{"formula": "α-quartz SiO2", "sg": "P3221", "case": "Ga on Si's site next to interstitial H, net spin 0 μB at charge 0 and 1 μB at charge -1", "xc": "HISS", "remark": "it has rearranged away from the named sites; one charge is never the lowest (negative U); this method missed its lab check", "acceptor level (1−/0) above Ev [eV]": 8.18, "acceptor level (1−/0) below Ec [eV]": 0.79}
{"formula": "YAG (Y3Al5O12)", "sg": "Ia-3d", "case": "interstitial Ta", "xc": "r2SCAN with HSE06 band edges", "remark": "a lower state may be missing; spin-orbit coupling matters here, and is left out; less sure for a partly filled d or f shell; an unsure finite-size correction; the host's gap may be too narrow", "transition level (4+/5+) above Ev [eV]": 2.94, "transition level (4+/5+) below Ec [eV]": 3.31, "transition level (3+/4+) above Ev [eV]": 3.87, "transition level (3+/4+) below Ec [eV]": 2.38, "triple donor level (2+/3+) above Ev [eV]": 4.47, "triple donor level (2+/3+) below Ec [eV]": 1.78}
{"formula": "wurtzite GaN", "case": "Auᵢ", "xc": "HSE06 hybrid DFT", "remark": "a lower state may be missing; spin-orbit coupling matters here, and is left out; less sure for a partly filled d or f shell; the host's gap may be too narrow; this method missed its lab check", "donor level (0/1+) above Ev [eV]": 3.18, "donor level (0/1+) below Ec [eV]": 0.03}
{"formula": "zirconium atom replacing molybdenum next to a missing sulfur atom in a free-standing 2H-MoS₂ monolayer", "xc": "HSE06 hybrid DFT", "remark": "such values missed their lab check", "double acceptor level (2−/1−) above Ev [eV]": 1.91, "double acceptor level (2−/1−) below Ec [eV]": 0.31, "(-1/-2) charge transition level relative to the vacuum level [eV]": -4.47}
{"formula": "oxygen interstitial defect in amorphous In-Ga-Zn oxide of metal composition In:Ga:Zn = 2:1:2", "case": "site average", "xc": "HSE06 hybrid DFT", "remark": "a learned potential made the glass; not checked against measurements, and a related check on crystals missed", "transition level (2−/0) above Ev [eV]": 1.57}
{"formula": "hexagonal La2O3", "sg": "P-3m1", "case": "Al on La's site, net spin 0 μB at charge 0 and 1 μB at charge -1", "xc": "r2SCAN meta-GGA", "remark": "this method missed its lab check", "acceptor level (1−/0) above Ev [eV]": 4.05, "acceptor level (1−/0) below Ec [eV]": 0.18}
{"formula": "tetragonal MgF₂", "case": "P_Mg", "xc": "G₀W₀@r2SCAN + r2SCAN relaxation energies", "remark": "a charge may not be stable; the host's gap may be too narrow; not converged with the cell's size; not checked against measurements", "acceptor level (1−/0) above Ev [eV]": 9.23, "double acceptor level (2−/1−) above Ev [eV]": 9.82}
{"formula": "zinc-blende ZnTe", "case": "Cuᵢ", "xc": "r2SCAN+rVV10 with HSE06 band edges", "remark": "a lower state may be missing; the guest may have taken a host atom's site; spin-orbit coupling matters here, and is left out; less sure for a partly filled d or f shell", "transition level (1−/1+) above Ev [eV]": 1.81, "transition level (1−/1+) below Ec [eV]": 0.52}